Computed values

- Ba2O6PbZr in Fm-3m, biaxially strained by -3% in the (001) plane, cell otherwise fixed: PBE (remark: doubtful) electron band mass 0.38 m_0
- CuKO6Se in P312, pressure: 12 GPa: PBEsol+D3(BJ) electron band mass 2.57 m_0
- HgMg3S4 in P3m1: LDA electron band mass 0.18 m_0
- O9SnSr3Ti2 in P4/mmm, biaxially strained by +4.5% in the (001) plane, cell otherwise fixed: PBE electron band mass 0.73 m_0